{"formula": "Mo4Si3Ta", "sg": "C2/c", "case": "neutral antisite Mo on the Si sublattice (next to 8 Mo and 2 Si), 32-atom host supercell", "xc": "HSE06 hybrid DFT", "DOS within ~0.4 eV of EF [states/eV per atom]": 0.501}
{"formula": "Al2NiTi6", "sg": "P-62m", "case": "neutral Ti-site vacancy (14-fold site), 27-atom host supercell", "xc": "r2SCAN+rVV10", "DOS within ~0.4 eV of EF [states/eV per atom]": 1.073}
{"formula": "Ag2AsS2Se2Zn", "sg": "C2", "xc": "DFT (PBEsol)", "DOS within ~0.4 eV of EF [states/eV per atom]": 0.308, "enthalpy of mixing ΔH_mix from the I-4 end members Ag2ZnAsS4 and Ag2ZnAsSe4 [meV per atom]": 3.553}
{"formula": "HfGa7", "sg": "Fm-3m", "case": "Si substituting for Ga (next to 12 Ga), 1 in 28", "xc": "DFT (PBEsol)", "DOS within ~0.4 eV of EF [states/eV per atom]": 0.471}
{"formula": "HgSe6Sn5", "sg": "C2/m", "xc": "r2SCAN meta-GGA", "DOS within ~0.4 eV of EF [states/eV per atom]": 0.237}
{"formula": "Al6Ba2CuPd", "sg": "R-3m", "case": "La incorporated on the Ba sublattice, substituted fraction x = 1/8", "xc": "DFT (PBEsol)", "DOS within ~0.4 eV of EF [states/eV per atom]": 0.349}
{"formula": "Sr2Pd", "sg": "I4/mmm", "case": "Pt substituting for Pd, 1 in 9", "xc": "r2SCAN meta-GGA", "DOS within ~0.4 eV of EF [states/eV per atom]": 0.586}
{"formula": "TiPt3Se8", "sg": "P-3m1", "xc": "MS0", "DOS within ~0.4 eV of EF [states/eV per atom]": 0.197}
{"formula": "MoNbS8W2", "sg": "Imm2", "case": "Sb incorporated on the W sublattice, substituted fraction x = 1/4", "xc": "rVV10", "DOS within ~0.4 eV of EF [states/eV per atom]": 0.414}
{"formula": "AsCrPd", "sg": "P-62m", "xc": "HSE12s", "DOS within ~0.4 eV of EF [states/eV per atom]": 0.275, "spin polarization near the Fermi level [%]": 19.11, "largest atomic spin magnetic moment [μB]": 3.702}
{"formula": "Ge2NbTi2", "sg": "P4/mbm", "xc": "AM05", "DOS within ~0.4 eV of EF [states/eV per atom]": 0.552}
{"formula": "Fe3Sc", "sg": "R-3m", "case": "Al incorporated on the Fe sublattice (site 2 of 3), dopant: Al, 2.78%", "xc": "r2SCAN+rVV10", "DOS within ~0.4 eV of EF [states/eV per atom]": 0.712, "spin polarization near the Fermi level [%]": -46.03, "net magnetic moment of the simulation cell (spin only) [μB]": 71, "largest atomic spin magnetic moment [μB]": 2.639}
{"formula": "Nb (columbium)", "sg": "Im-3m", "case": "substitutional La atom, substituted fraction x = 1/32", "xc": "HSE12", "DOS within ~0.4 eV of EF [states/eV per atom]": 1.038}
{"formula": "IrTi3Zr2", "sg": "R-3m", "xc": "HSE06 hybrid DFT", "DOS within ~0.4 eV of EF [states/eV per atom]": 0.908}
{"formula": "Ti8In2C3N3", "sg": "P-3m1", "case": "W substituting for Ti (next to 6 C), 12.5% W", "xc": "mTASK", "DOS within ~0.4 eV of EF [states/eV per atom]": 0.354}
{"formula": "AgCu5Pd2", "sg": "I4/mmm", "case": "neutral Ag-site vacancy, 32-atom host supercell", "xc": "HSE12", "DOS within ~0.4 eV of EF [states/eV per atom]": 0.217}
{"formula": "CNNbTi", "sg": "P-6m2", "case": "neutral N-site vacancy (next to 5 Ti), 36-atom host supercell", "xc": "DFT (PBEsol)", "DOS within ~0.4 eV of EF [states/eV per atom]": 0.468}
{"formula": "β-MoB2", "sg": "R-3m", "case": "V substituting for Mo, 1 in 8", "xc": "HSE06 hybrid DFT", "DOS within ~0.4 eV of EF [states/eV per atom]": 0.260}
{"formula": "Ga3GePd4", "sg": "R3", "case": "neutral Ge-site vacancy, 32-atom host supercell", "xc": "HSE06 hybrid DFT", "DOS within ~0.4 eV of EF [states/eV per atom]": 0.245}
{"formula": "WC-type molybdenum mononitride", "case": "Sc incorporated on the Mo sublattice, dopant: Sc, 12.5%", "xc": "DFT (PBEsol)", "DOS within ~0.4 eV of EF [states/eV per atom]": 0.435}
{"formula": "As2BaLaPd2", "sg": "P-3m1", "case": "neutral Ba-site vacancy, 24-atom host supercell", "xc": "r2SCAN meta-GGA", "DOS within ~0.4 eV of EF [states/eV per atom]": 0.579}
{"formula": "AsGe5La8", "sg": "I-4", "case": "neutral La-site vacancy (site 2 of 2), 28-atom host supercell", "xc": "DFT (PBEsol)", "DOS within ~0.4 eV of EF [states/eV per atom]": 0.654}
{"formula": "AuFe4Ti", "sg": "F-43m", "case": "Sc incorporated on the Ti sublattice, substituted fraction x = 1/4", "xc": "DFT (PBEsol)", "DOS within ~0.4 eV of EF [states/eV per atom]": 0.971, "spin polarization near the Fermi level [%]": -26.33, "net magnetic moment of the simulation cell (spin only) [μB]": 28.47, "largest atomic spin magnetic moment [μB]": 1.928}
{"formula": "Ag5Pt4", "sg": "I4/mmm", "xc": "r2SCAN-L", "DOS within ~0.4 eV of EF [states/eV per atom]": 0.650}